Simulation summary

Mg2ZnCu2O5 (Imm2, orthorhombic) | DFT-r2SCAN | magnetic moment: 0.20 Bohr magnetons per atom
WTiS2Se2 (R3m, rhombohedral) | rVV10 (remark: without LO-TO splitting) | highest-frequency Γ mode without LO–TO splitting: 382 cm⁻¹
MgCdCo2O4 (R3m) | DFT-PBEsol (remark: not the ground state) | DOS within ~0.2 eV of EF: 0.502 states/eV per atom | electron spin polarization in an energy window around EF: -73.60 % | maximum spin magnetic moment on a single atom: 2.406 Bohr magnetons
CaCd2ZnTe4 (R3m, rhombohedral) | DFT-r2SCAN (remark: without LO-TO splitting) | highest-frequency Γ mode without LO–TO splitting: 225 cm⁻¹
SrCaZnGa (F-43m, cubic) | SevenNet-0 (machine-learned potential) (remark: without LO-TO splitting) | highest-frequency Γ mode without LO–TO splitting: 139 cm⁻¹
Li2InAlSe4 (I-4) | PBEsol+D3 | formation enthalpy: -0.97 eV per atom
TiRuCu4 (F-43m) | DFT (LDA) | DOS within ~0.2 eV of EF: 1.017 states/eV per atom
Zr2Co2NiIr (C2/m, monoclinic) | optB86b-vdW | DOS within ~0.2 eV of EF: 1.220 states/eV per atom